Simulation summary

At the ωB97M-V//ωB97X-D3(BJ) level, the gas-phase dissociation RuMeCl3⁺ → RuCl3 + CH3⁺ (remark: not checked against measurements) shows a D(0 K) of 2.55 eV. According to ωB97M-V//ωB97X-D3(BJ), the gas-phase dissociation HfF4(NCMe)⁺ (rearranged) → HfF4⁺ + MeCN (NCMe: acetonitrile) (remark: not checked against measurements) has a D(0 K) of 3.72 eV. According to ωB97M-V//ωB97X-D3(BJ), the gas-phase dissociation NiCp(allyl)⁻ → Ni(allyl)⁻ + Cp (remark: not checked against measurements) has a D(0 K) of 3.66 eV. At the ωB97M-V//ωB97X-D3(BJ) level, the gas-phase dissociation [(AlMe2Cl)2]⁺ → AlMe2Cl⁺ + AlMe2Cl (remark: not checked against measurements) shows a D(0 K) of 1.93 eV. According to ωB97M-V//ωB97X-D3(BJ), the gas-phase dissociation HfCl(OMe)2⁺ → HfCl(OMe)⁺ + OCH3 (remark: not checked against measurements) has a D(0 K) of 5.37 eV. At the ωB97M-V//ωB97X-D3(BJ) level, CF3CF2CH3⁺ → F⁺ + CH3CFCF3 in the gas phase (parent molecule: 1,1,1,2,2-pentafluoropropane) (remark: not checked against measurements) shows a D(0 K) of 11.12 eV. At the ωB97M-V//ωB97X-D3(BJ) level, the gas-phase dissociation BHMeCl⁺ → BHMe⁺ + Cl (remark: not checked against measurements) shows a D(0 K) of 1.62 eV. At the ωB97M-V//ωB97X-D3(BJ) level, the gas-phase dissociation RuCpH⁻ → RuH + Cp⁻ (remark: not checked against measurements; a ground state's spin is unsure) shows a D(0 K) of 2.52 eV.